{"compound": "NbSTe", "space_group": "P63mc", "method": "PBE+D3(BJ)", "V/N [Å3/atom]": 22.2}